DFT results

| formula | space group | case | method | remark | defect formation energy [eV] |
|---|---|---|---|---|---|
| In2GaAl3As6 | C2/m | neutral Al vacancy (site 2 of 2), 36-atom cell, from the pure elements | r²SCAN | - | 0.93 |
| ZnKP | P6_3/mmc | neutral V_Zn center, (0001) biaxial strain ε = -1%, 24-atom cell, relative to the pure elements | PET-OMat-S (machine-learned potential) | - | 2.19 |
| Bi3SbTe6 | - | neutral Te vacancy (site 1 of 6) in a sheet, 20-atom cell, from the pure elements | optB88-vdW | doubtful: it includes the strain energy of another functional's geometry | 1.43 |
| InAlPAs | R3m | neutral As vacancy (next to 3 Al and 1 In), 32-atom cell, from the pure elements | r²SCAN | - | 4.03 |
| W3MoGeSi7 | Pmm2 | neutral Ge-on-Si antisite (site 1 of 5), 24-atom cell, from the pure elements | PET-OMat-S (machine-learned potential) | - | 0.74 |
| zinc-blende GaAs | F-43m | neutral Li_i center, Ga-rich environment, 32 atoms per supercell | LDA | doubtful: it includes the strain energy of another functional's geometry | 0.05 |
| Sn2CuAuNi4 | R-3m | neutral Ni_Sn center, 32-atom supercell, elemental reference states | LDA | doubtful: it includes the strain energy of another functional's geometry | 1.74 |
| PbSi4C5 | I-4 | neutral V_C center (4-fold site), 30-atom supercell, elemental reference states | PET-OMat-S+D3(BJ) (machine-learned potential) | - | 3.73 |
| zeta′-SnAu5 | - | neutral V_Au center (next to 9 Au and 3 Sn), Au-rich environment, 24 atoms per supercell | PBE+D3(BJ) | doubtful: it includes the strain energy of another functional's geometry | 0.71 |
| Ta2Si | I4/mcm | neutral V_Si center, Ta-rich environment, 24 atoms per supercell | PET-MAD-S 1.6 (machine-learned potential) | - | 1.30 |
| Mo3S4SeTe | Cm | neutral Te_i center, 27-atom supercell, elemental reference states | PBE+D3(BJ) | - | 5.00 |
| C15 Co2Nb | Fd-3m | neutral Nb_Co center, Nb-rich environment, 24 atoms per supercell | LDA | doubtful: it includes the strain energy of another functional's geometry | -0.16 |
| Mo4Se7Te | P3m1 | neutral Mo vacancy (site 1 of 4), 48-atom cell, from the pure elements | PBE+D3(BJ) | - | 3.71 |
| CaAg | Cmcm | neutral Ca interstitial, 24-atom cell, Ca-rich | SevenNet-0 (machine-learned potential) | - | 1.68 |
| ordered In2S2.5Se0.5 | C2 | neutral Se_S center (site 1 of 3), 40-atom supercell, elemental reference states | PBEsol | doubtful: it includes the strain energy of another functional's geometry | 0.20 |
| TaZrC2 | R-3m | neutral V_Ta center, 28-atom supercell, elemental reference states | PBE | - | 6.32 |
| Ga5InAs6 | P3m1 | neutral In-on-Ga antisite (site 3 of 5), 36-atom cell, from the pure elements | PBEsol | doubtful | 0.27 |
| ordered Ge2.5Sn0.5N4 | Pm | neutral Sn_Ge center (site 2 of 5), 28-atom supercell, elemental reference states | LDA | doubtful: it includes the strain energy of another functional's geometry | 1.10 |
| vulcanite CuTe | Pmmn | neutral V_Te center, Te-rich environment, 32 atoms per supercell | PET-OMat-S (machine-learned potential) | doubtful: it includes the strain energy of another functional's geometry | 1.18 |
| AlTi2N | P6_3/mmc | neutral Al_Ti center, 32-atom supercell, elemental reference states | r²SCAN | - | 2.01 |
| ordered WSe0.25Te1.75 | Pm | neutral Se_Te center (site 4 of 7), 24-atom supercell, elemental reference states | optB88-vdW | doubtful: it includes the strain energy of another functional's geometry | -0.93 |
| ordered In0.4Ga0.4Al0.2P | Cm | neutral V_P center (next to 2 Ga and 2 In), 30-atom supercell, elemental reference states | MACE-MPA-0 (machine-learned potential) | - | 2.00 |
| MgGeO3 | R32 | neutral Ge_Mg center, 40-atom supercell, elemental reference states | PBE | - | 5.20 |
| TiSiN2O | P1 | neutral V_N center (next to 1 Si and 2 Ti), 30-atom supercell, elemental reference states | PBE | doubtful: it includes the strain energy of another functional's geometry | 3.67 |